Simulation summary

Compound & Symmetry & System & Theory & Remark & Result \\
\hline
monoclinic Ca₄IrBi & C2/c & - & r2SCAN & - & Bi quadrupolar coupling magnitude 247 MHz; highest-frequency Bi NQR line 41.2 MHz \\
tetragonal BiOCl & P4/nmm & C on O's site, in the growth that favours it most & r²SCAN+rVV10 with HSE06 band edges & further charges may be stable & energy of formation for net charge +2 with the electron chemical potential at the VBM 0.08 eV \\
Ca$_{2}$CuZn$_{2}$P$_{3}$ & P6$_{3}$/mmc & mobile electrons & r²SCAN+SOC & The undoped crystal's own electrons and holes change the coefficient by 10 μV/K or more up to 10¹⁹ per cm³ at 600 K and up to 10²⁰ at 900 K, and the second set's often at heavier doping and lower temperature too. Those values, of which some even have their sign reversed, hang on the gap, and on giving electrons and holes the same relaxation time. r2SCAN usually makes a gap too narrow. HSE06 gives these bands a gap of 0.88 eV & Seebeck coefficient S at T = 900 K and doping concentration 1e+18 cm⁻³ 15 μV/K \\
KTlRhF6 & P312 & - & r²SCAN shifted to the HSE06 gap & - & theoretical maximum power conversion efficiency of a 0.5 μm thick solar cell from direct absorption 9.6 % \\
HgCd$_{2}$O$_{3}$ & R$\bar{3}$m & H$_\text{i}$ center, in equilibrium with the host's decomposition products & r²SCAN with HSE06 band edges & - & energy of formation for net charge +1 with the electron chemical potential at the VBM -0.62 eV \\
Fe$_{3}$(AsO$_{4}$)$_{2}$(O$_{2}$)$_{4}$ & P$\bar{1}$ & - & r²SCAN+U & - & Fe 3d orbital occupancy per atom 5.7; occupied Fe 3d band centre relative to the VBM -5.86 eV; As 4s orbital occupancy per atom 0.5; occupied As 4s band centre relative to the VBM -9.56 eV; As 4p orbital occupancy per atom 1.2; occupied As 4p band centre relative to the VBM -5.56 eV \\
Y$_{3}$RhPt$_{2}$ZnSn$_{2}$ & Amm2 & - & r2SCAN & - & platinum electric field gradient (V$_{zz}$) 40.3 ×10²¹ V/m²; EFG asymmetry (Pt) 0.12; EFG asymmetry (Zn) 0.02 \\
Pd6AuAl2 & Fmmm & 197Au Mössbauer spectrum & r2SCAN & - & gold quadrupole splitting Δ -0.50 mm/s; gold electric field gradient (V$_{zz}$) -4.59 ×10²¹ V/m²; EFG asymmetry (Au) 0.37 \\
Ba2VN3 & Cmce & interstitial V, in the growth that favours it most & r²SCAN with HSE06 band edges & further charges may be stable & energy of formation for net charge +5 with the electron chemical potential at the VBM -3.27 eV; energy of formation for net charge +4 with the electron chemical potential at the VBM -2.19 eV; energy of formation for net charge +3 with the electron chemical potential at the VBM -1.40 eV; energy of formation for net charge +2 with the electron chemical potential at the VBM -0.09 eV \\
Ti$_{3}$Fe$_{8}$Al & R3m & - & r²SCAN+SOC & - & orbital moment μ$_{L}$ of Al for spins parallel to the c axis -0.002 Bohr magnetons; orbital moment per Al atom (M ∥ a) -0.003 Bohr magnetons \\
AgTiWO$_{6}$ & C2/c & - & r²SCAN shifted to the HSE06 gap & - & direct optical absorption coefficient α at λ = 589 nm 57 per μm \\
Mn2Pd9Te & P4/mmm & - & r²SCAN+SOC & - & orbital moment μ$_{L}$ of Mn for spins parallel to the c axis 0.012 Bohr magnetons; orbital moment μ$_{L}$ of Te for spins parallel to the c axis 0.002 Bohr magnetons; orbital moment per Mn atom (M ∥ a) 0.013 Bohr magnetons; orbital moment per Te atom (M ∥ a) 0.002 Bohr magnetons \\
rhombohedral lanthanum aluminum oxide & R$\bar{3}$c & Si$_\text{Al}$-H$_\text{i}$ complex & HSE06 & shallow levels aren't counted & min. stable charge state 0 e \\
AlN & F-43m & - & r2SCAN & signs depend on the cell's orientation & linear electrooptic coefficient r41 (electronic only) 0.01 pm/V \\
Sr3Pt2Ge2 & Immm & - & r2SCAN & - & luminous transmittance of a 10 nm thick film 33 % \\
tetragonal MgGeP$_{2}$(001)/rhombohedral BaTiO$_{3}$(11$\bar{2}$0) & - & - & r²SCAN+rVV10 & - & interface dipole barrier 1.41 eV \\
SrLaTa2O3N3 & P1 & - & HSE06+SOC & - & n$_{i}$ at 900 K 5.8e+14 cm^-3 \\
Sr$_{2}$AuGa$_{3}$Ge$_{4}$ & P$\bar{4}$m2 & - & r2SCAN & - & Au quadrupolar coupling magnitude 98.5 MHz; highest-frequency Au NQR line 49.2 MHz \\
MnFe$_{2}$Pt & I4/mmm & - & r2SCAN & - & platinum electric field gradient (V$_{zz}$) -18.5 ×10²¹ V/m²; EFG asymmetry (Pt) 0.00 \\
Sc$_{3}$Fe$_{2}$Si$_{3}$ & Cmcm & - & r2SCAN & - & Weiss temperature θ$_{W}$ -332 K \\
amorphous Se-Sb-S (28 at.% Sb and 20 at.% S, balance Se) & - & - & r²SCAN with HSE06's shift & - & theoretical Tauc gap 1.591 eV; refractive index at 1550 nm 2.837 \\
Ba$_{3}$P$_{6}$O$_{6}$N$_{8}$ & P$\bar{3}$ & C$_\text{O}$ center, in equilibrium with the host's decomposition products & r²SCAN with HSE06 band edges & - & energy of formation for net charge +3 with the electron chemical potential at the VBM 1.79 eV; energy of formation for net charge +2 with the electron chemical potential at the VBM 2.24 eV \\
SrZr4(AsO4)6 & R-3 & at 300 K & r2SCAN & - & lattice thermal conductivity (κ$_{l}$) along [100] 1.0 W/(m·K); b-direction phonon thermal conductivity k$_{ph}$ 1.0 W/(m·K); κ$_{lat}$ (c axis) 1.1 W/(m·K) \\
RbNaTcO4 & I-4 & - & r²SCAN shifted to the HSE06 gap & - & direct absorption onset at α = 10 μm⁻¹ 5.36 eV \\